compound & system & functional & remark & result \\
\hline
amorphous Al2O3 with 7.2 OH per nm² & WCl5 adsorbed on a full inhibitor layer of (dimethylamino)trimethylsilane (bound by SiMe3(NMe2) + H* → SiC3H9* + C2H7N; 2.7 per nm²), 1.11 nm² cell & r²SCAN+rVV10 & one patch of a glass that a learned potential made; the slab has a lower form & shortest adsorbate–surface Cl–H distance (Cl of the adsorbate, H of the surface) 2.43 angstrom; h(W) of the precursor above the uppermost heavy atom of the unperturbed layer 0.5 angstrom; total Bader charge of the adsorbed molecule -0.01 e \\
H-adsorbed Al(111) (θ = 4.8 H/nm², initially adsorbate-free surface) & reaction H(g) → H(surface), 0.83 nm^2 surface supercell & r²SCAN+rVV10 & this method missed its lab check; a rebuilt layer, which a real surface needn't reach & mean energy change of the reaction on going from zero to this coverage -2.18 eV \\
amorphous indium-zinc oxide (1:3 In:Zn) & In atom (bonded to 5 O; to 6 O without the defect; 2.10 Å from the defect) at an O vacancy (charge +2; the missing O was bonded to 2 In and 2 Zn; nearest metals In at 2.1 Å, Zn at 2.6 Å, Zn at 2.6 Å, In at 2.7 Å and Zn at 3.2 Å) & LAK on r²SCAN geometries & such values missed their lab check, which had only other elements; a learned potential made the glass; includes a lasting rearrangement of the glass & ¹¹⁵In quadrupole coupling C_Q (eQV_zz/h) -270 MHz \\
a Si dangling bond (backed by two Si and one O) near the interface of HfO2 on Si(001) & 0.6 Å into the Si from interface 2, the lower (001) face of Si against HfO2, total charge 0, reaction: Si-H + H′2 → Si-H′ + HH′ & r2SCAN meta-GGA & one path at one site in one model; the reactants have a lower arrangement; the same calculation in HSE06 missed its lab check & E_TS − E_IS 1.66 eV \\
a-In–Ga–Zn–O with cation ratio In:Ga:Zn = 3:1:2 & Zn atom (neighbours O at 1.94, 1.97 and 2.00 Å; H at 1.63 Å; nearest metal Zn at 2.83 Å; 1.63 Å from the defect) at interstitial H (charge -1; as H on metal; nearest metals Zn at 1.6 Å, In at 2.1 Å, Zn at 2.6 Å, Zn at 2.7 Å and Zn at 3.1 Å) & r2SCAN meta-GGA & not checked against measurements; a learned potential made the glass; usually not the lowest form at this charge; without the cell's charged background, about 0.2 eV higher per unit of positive charge; with the core hole its sign may differ & initial-state Zn 1s core-level shift (CLS) from the mean Zn binding energy in the defect-free film 0.24 eV; initial-state ΔBE(Zn 1s) vs. the same atom without the defect 0.13 eV \\
an isolated pair of neutral Al and Tc atoms & lowest electronic state found, spin-unrestricted & scalar-relativistic CCSD(T) & unlike r2SCAN's & difference between the numbers of majority- and minority-spin electrons at 0.25 Å 0.00; difference between the numbers of majority- and minority-spin electrons at 0.3 Å 0.00; difference between the numbers of majority- and minority-spin electrons at 0.35 Å 0.00; difference between the numbers of majority- and minority-spin electrons at 1.2 Å 0.00; difference between the numbers of majority- and minority-spin electrons at 1.6 Å 2 \\
low quartz (SiO2) & H_i–H_i, charge 0, C2 symmetry, local vibrational mode: the only one, mainly a stretch of H-H & RPBE at r²SCAN's lattice & - & harmonic frequency ω 4475 cm-1 \\
iPrOH adsorbed on a free monolayer of MoS2, with one top S in 16 missing & non-dissociative adsorption, θ = 0.72 nm⁻² & RPBE-D3//r²SCAN+rVV10 & not checked against measurements & electronic adsorption energy ΔE_ads, exothermic negative -0.42 eV \\
a-In–Ga–Zn–O with cation ratio In:Ga:Zn = 10:1:1 & In atom (bonded to 6 O; 2.54 Å from the defect) at interstitial H (charge +1; as a hydroxyl; nearest metals In at 2.5 Å, In at 2.6 Å, In at 2.6 Å, In at 2.9 Å and In at 3.1 Å) & HSE06 on r²SCAN geometries & such values missed their lab check, which had only other elements; a learned potential made the glass & ¹¹⁵In quadrupole coupling C_Q (eQV_zz/h) -167 MHz \\
2-atom Au cluster on Ru(0001), with a full layer of H in fcc hollows & lowest-lying isomer found, unreacted with the support & DFT (PBEsol) & the same calculation in r2SCAN+rVV10 missed its lab check; rests on an intact structure that is metastable against reacting with the surface & energy per atom to break the cluster up completely into isolated adatoms on the surface 0.07 eV; energy cost of splitting off one atom as an isolated adatom 0.13 eV; formation energy per atom relative to the bulk metal 1.40 eV; E_bind per atom, free-atom reference (positive = stable) 2.34 eV \\
substitutional Cl at the Mo site 4.1 Å below the Si-terminated Mo3Si(110) surface & - & RPBE on rescaled rev-vdW-DF2 geometries & the same calculation in rev-vdW-DF2 missed its lab check on pure metals & substitution energy of Cl for Mo (Cl referenced to gas-phase HCl minus ½ H2, Mo to solid Mo) 4.83 eV \\
C6H6(ads) on W(110) & - & rev-vdW-DF2 & this method missed its lab check & adsorbate binding energy (negative = attractive) -2.53 eV; formation energy with CH4(g) and H2(g) as reference states 3.83 eV \\